First-principles data

tantalum niobium germanide TaNbGe (space group Pnma, No. 62), (001) surface plane, 8.4 Å film; r2SCAN+SOC; surface energy γ 2.35 J m⁻²
intermetallic FeCo3Pt (010) (space group P21/m, No. 11), 3.6 Å film; EAM (force field); surface energy γ 2.43 J m⁻²